Computed values

Formula, Space group, Case, Functional, Remark, Result
ordered Hf₀.₅Zr₀.₅O₂, "Pc, monoclinic", "pair made of Al incorporated on the Hf sublattice and an O vacancy defect (Al_Hf–Vac_O), polar orthorhombic phase, Hf and Zr in alternate (001) planes, charge +1, on the O site with 2 Hf at 2.04 to 2.13 Å and 1 Zr at 2.17 Å, atom: O with 1 Al at 1.90 Å, 1 Hf at 2.10 Å and 1 Zr at 2.23 Å, 1.9 Å from the defect", DFT-r2SCAN, -, ground-state Bader charge of O -1.45 e; change in O Bader charge relative to the perfect crystal -0.13 e
α-cristobalite SiO₂(101) slab with single (Q3) silanols at a coverage of 4.9 nm⁻², -, "surface O atom (bonded to Si, and to Si of the adsorbate; 0.4 Å below the adsorbate-free surface's top heavy atom) beside the adsorbed product of the step O-Si(nPr)(OMe)2* + H2O → O-Si(nPr)(OH)(OMe)* + MeOH (earlier: Si(nPr)(OMe)3 binds at O-H and loses OMe as MeOH), adsorption density 0.61 nm⁻²", r²SCAN on r²SCAN+rVV10 geometries, the product may have lower forms, Bader charge on O in the ground state -1.64 e; Bader charge of O with the core hole (hole charge included) -0.92 e
amorphous Al₂O₃ with a surface OH density of 7.2 nm⁻², -, "surface O atom (bonded to H and Al, and to Hf of the adsorbate; 0.1 Å below the adsorbate-free surface's top heavy atom) beside the adsorbed product of the step O-H* + HfCl4 → O-HfCl3* + HCl, adsorption density 0.90 nm⁻²", r²SCAN on r²SCAN+rVV10 geometries, "one small patch, and a learned potential made the glass; the surface is metastable, as it has a lower form; the product may have lower forms", Bader charge on O in the ground state -1.40 e; Bader charge of O with the core hole (hole charge included) -0.82 e
TiN(001)/a-Al₂O₃/TiN(001) MIM structure with 5.2 added oxygen atoms per nm², -, O atom (bonded to 4 Al at 1.79 to 2.16 Å; 3.9 Å into the amorphous Al2O3 from the electrode's outer plane) in a stack, DFT-r2SCAN, "one small model of the interface; the stack has a lower, rebuilt form", Bader charge on O in the ground state -1.74 e; electron gain on the core-hole atom in bands within about 1 eV of the Fermi level 0.00
bare Rh(111), -, "O atom (bonded to O, and to 2 Rh of the surface) of intact adsorbed O2, coverage 1.01 per nm²", r²SCAN on r²SCAN+rVV10 geometries, -, "Bader charge on O in the ground state -0.40 e; Bader charge of O with the core hole (hole charge included) -0.34 e; screening electrons gained by the adsorbate with the core hole (Bader count, which overstates charge transfer) 0.86"
hydroxylated m-HfO₂(1̄11) with terminal and bridging OH coverages of 2.3 and 2.3 nm⁻², -, "surface O atom (bonded to Hf, and to Hf of the adsorbate; accepting an H bond from O; level with the adsorbate-free surface's top heavy atom) beside the adsorbed product of the step O-H* + HfCp(NMe2)3 → O-Hf(C5H5)(NMe2)2* + HNMe2, adsorption density 0.76 nm⁻²", r²SCAN on r²SCAN+rVV10 geometries, the product may have lower forms, Bader charge on O in the ground state -1.24 e; Bader charge of O with the core hole (hole charge included) -0.76 e
wurtzite zinc monoxide, "P6₃mc, hexagonal", "pair made of Cu incorporated on the Zn sublattice and an O vacancy defect (Cu_Zn–Vac_O), charge state -1", DFT-r2SCAN, -, average net Bader charge of 2 oxygen atoms at a distance of 3.6 Å from the defect centre -1.27 e; average net Bader charge of 2 oxygen atoms at a distance of 3.7 Å from the defect centre -1.27 e
elemental tantalum, "Im3̄m, cubic", "interstitial O atom (Oᵢ), most favorable position, O 6-fold coordinated by Ta", DFT-r2SCAN, -, Bader charge on O -1.40 e; Bader atomic volume of oxygen 8.7 Å³
O(2×1)/Mo(110) with threefold-hollow adsorption at θ_O = 0.5, -, "O atom (in CH3O3S; bonded to S; accepting an H bond from O) of reacted MeSO3H (split into CH3O3S (on Mo) and H (on O)), adsorption density 0.89 nm⁻²", r²SCAN on r²SCAN+rVV10 geometries, other products may be lower, "Bader charge on O in the ground state -1.32 e; Bader charge of O with the core hole (hole charge included) -0.76 e; screening electrons gained by the adsorbate with the core hole (Bader count, which overstates charge transfer) 0.35"
bixbyite In2O3, Ia-3, "interstitial H next to interstitial O, charge -1", DFT-r2SCAN, -, QTAIM charge of a single O atom 0.5 Å away from the defect centre -1.26 e; average net Bader charge of 3 indium atoms at a distance of 2.3 Å from the defect centre 1.96 e; average net Bader charge of 3 oxygen atoms at a distance of 2.4 Å from the defect centre -1.28 e; average net Bader charge of 3 oxygen atoms at a distance of 2.7 Å from the defect centre -1.29 e; average net Bader charge of 3 indium atoms at a distance of 3.1 Å from the defect centre 1.92 e; average net Bader charge of 2 oxygen atoms at a distance of 3.3 Å from the defect centre -1.28 e
amorphous InGaZnO₄ with a surface OH density of 6.9 nm⁻², -, "surface O atom (bonded to H and Ga, and to Hf of the adsorbate; 1.0 Å below the adsorbate-free surface's top heavy atom) beside the adsorbed product of the step O-H* + Hf(NMe2)4 → O-Hf(NMe2)3* + HNMe2, adsorption density 0.86 nm⁻²", r²SCAN on r²SCAN+rVV10 geometries, "one small patch, and a learned potential made the glass; the surface is metastable, as it has a lower form; the product may have lower forms", Bader charge on O in the ground state -1.37 e; Bader charge of O with the core hole (hole charge included) -0.85 e
"hydroxylated rutile SnO2(110), with 4.7 terminal OH and 4.7 bridging OH per nm²", -, surface O atom (bonded to 3 Sn; 2.2 Å below the surface's top heavy atom; one of 6 alike), r²SCAN on r²SCAN+rVV10 geometries, -, Bader charge on O in the ground state -1.29 e; Bader charge of O with the core hole (hole charge included) -0.80 e